First-principles data

At the DFT-HSE06 level, C16H16Au2Cl4CuN10 (space group C2/m) shows a computed E_g^dir of 4.01 eV and a computed energy gap including spin-orbit interaction of 4.00 eV.
According to r2SCAN+rVV10, Ba2AgZrTe5 (space group Cmc21) has a 4d orbital population per Ag atom (occupied states) of 9.8, a barycentre of the filled part of the Ag 4d band referenced to the Fermi energy of -4.36 eV, a 5p orbital population per Ba atom (occupied states) of 6.0, a barycentre of the filled part of the Ba 5p band referenced to the Fermi energy of -13.02 eV, a 4d orbital population per Zr atom (occupied states) of 2.8 and a barycentre of the filled part of the Zr 4d band referenced to the Fermi energy of -2.50 eV.
According to DFT-HSE06, Cr3Ca2O8 (space group P-1) has a computed band gap E_g of 2.12 eV.
According to DFT-r2SCAN, AlCd2NaS4 (space group I-42m) has a r2SCAN band gap without spin-orbit coupling of 2.48 eV.
According to DFT-r2SCAN, Ir3CaB2 (space group P6/mmm) has a Ca 3d partial density of states at the Fermi level per eV per Ca atom of 0.12, an Ir 5d partial density of states at the Fermi level per eV per Ir atom of 0.16 and a B 2p partial density of states at the Fermi level per eV per B atom of 0.089.
According to r2SCAN+rVV10, C15H10BrFO (space group P-1) has a convex hull distance ΔE_hull of 232 meV atom⁻¹, an atomization energy per atom of 5.25 eV atom⁻¹ and a mass per unit volume of 1.75 g/cm³.
At the DFT-r2SCAN level, Th7Os3 (space group P63mc) shows a ρλ product along the least favorable axis of 31.7 ×10⁻¹⁶ Ω m².
According to DFT-r2SCAN, AsPO5 (space group C2/c) has a dE_g/dP of 78.7 meV/GPa, a computed hydrostatic deformation potential of the gap (dE_g/dlnV) of -10.2 eV, a computed direct band gap deformation potential ∂E_g,dir/∂ln V of -10.2 eV and a bulk modulus of elasticity of 129 GPa.
According to DFT-r2SCAN, Ga2Y2Te (space group R-3m) has a CIE 1976 lightness of 75, a CIELAB a* of -5, a CIE 1976 b* coordinate of 4 and a CIELAB chroma of 6.
According to r2SCAN+U, FeNiMg14O16 (space group Pmmm) has a hole eff. mass (b direction) of 32 mₑ.
At the r2SCAN+U level, CaLaCuFeO6 (space group Pc) (remark: metallic, and in good metals electrons carry most of the heat) shows a B/G ratio of 2.27, a longitudinal sound velocity of 6.68 km s⁻¹, a transverse sound velocity of 3.52 km s⁻¹, a mean sound velocity v_m of 3.93 km s⁻¹, a Debye temperature of 524 K and a κ_ph,min of 1.5 W m⁻¹ K⁻¹.
At the DFT-r2SCAN level, Rb2AgBrF8 (space group Immm) shows an average net Bader charge per Rb atom of 0.93 e, an average net Bader charge per Ag atom of 1.52 e, an average net Bader charge per Br atom of 1.53 e and an average net Bader charge per F atom of -0.61 e.
According to DFT-r2SCAN, Ca2LaTaO6 (space group Pc) has a single-crystal elastic constant C44 of 75.3 GPa, a single-crystal elastic constant C55 of 65.0 GPa, a single-crystal elastic constant C66 of 70.1 GPa, a single-crystal elastic constant C15 of 0.1 GPa, a single-crystal elastic constant C25 of -16.1 GPa and a single-crystal elastic constant C35 of 16.4 GPa.
According to DFT-r2SCAN, ZnLaKS3 (space group Pnma) has a mean atomic volume of 24.3 Å³ per atom.
According to r2SCAN+rVV10, CeTl2Sb2S6 (space group C2/m) has a V_zz(Tl) of -8.19 ×10²¹ V/m², an asymmetry parameter η of the Tl EFG tensor of 0.18, a V_zz(Sb) of -1.61 ×10²¹ V/m², an asymmetry parameter η of the Sb EFG tensor of 0.39, a magnitude of the Sb quadrupole coupling constant of 21.2 MHz and a position of the highest-frequency peak in the antimony NQR spectrum of 6.17 MHz.
At the DFT-r2SCAN level, NbTaZnO6 (space group P-31c) shows a V_zz(Zn) of 0.72 ×10²¹ V/m², an asymmetry parameter η of the Zn EFG tensor of 0.00, a magnitude of the Zn quadrupole coupling constant of 2.12 MHz, a position of the highest-frequency peak in the zinc NQR spectrum of 0.637 MHz, a V_zz(Ta) of 14.6 ×10²¹ V/m² and an asymmetry parameter η of the Ta EFG tensor of 0.00.
At the r2SCAN+rVV10 level, La4Bi2N2Se (space group C2/m) shows a 5d orbital population per La atom (occupied states) of 1.7, a barycentre of the filled part of the La 5d band referenced to the Fermi energy of -2.82 eV, a 4f orbital population per La atom (occupied states) of 0.2, a barycentre of the filled part of the La 4f band referenced to the Fermi energy of -2.14 eV, a 6s orbital population per Bi atom (occupied states) of 1.7 and a barycentre of the filled part of the Bi 6s band referenced to the Fermi energy of -10.57 eV.
At the DFT-r2SCAN level, Zn2Ag4Mg3 (space group C2/m) shows an average net Bader charge per Mg atom of 1.54 e, an average net Bader charge per Ag atom of -1.05 e and an average net Bader charge per Zn atom of -0.21 e.
When HgCa (Pm-3m) is measured, the formation enthalpy is -114 kJ/mol (298 K, Knudsen effusion mass spectrometry). According to DFT-r2SCAN, CsCl-type HgCa has an E_form of -0.60 eV atom⁻¹.
At the r2SCAN+U level, NpTlLiBr5 (space group C2/c) shows a 4p orbital population per Br atom (occupied states) of 5.4 and an occupied Br 4p band centre relative to the VBM of -2.40 eV.
According to r2SCAN+U+rVV10, MnNaI3 (space group P21/m) has an average electron effective mass of 1.60 mₑ.
According to r2SCAN+rVV10, SnCs2As2 (space group Ibam) has a 5p orbital population per Cs atom (occupied states) of 6.0, an occupied Cs 5p band centre relative to the VBM of -9.31 eV, a 5s orbital population per Sn atom (occupied states) of 1.3, an occupied Sn 5s band centre relative to the VBM of -7.59 eV, a 5p orbital population per Sn atom (occupied states) of 2.3 and a 4s orbital population per As atom (occupied states) of 1.7.
At the DFT-HSE06 level, BiSbTe2S (space group R3m) shows a computed E_g^dir of 0.64 eV and a computed energy gap including spin-orbit interaction of 0.00 eV.
According to DFT-r2SCAN, FeCr9B6 (space group I4/m) has a single-crystal elastic constant C11 of 515 GPa, a single-crystal elastic constant C12 of 81.3 GPa, a single-crystal elastic constant C13 of 132 GPa, a single-crystal elastic constant C33 of 435 GPa, a single-crystal elastic constant C44 of 215 GPa and a single-crystal elastic constant C66 of 199 GPa.